Calculated properties

Task: estimate the PET-OMAD-S (machine-learned potential) result for Ba₂Pb₂SbSe₂Br (space group I4/mmm) (remark: doubtful: the cell and its end members may not have kept one structure).
Answer: energy of mixing from Ba4SbSe2Br and Pb4SbSe2Br in the I4/mmm structure 10.39 meV/atom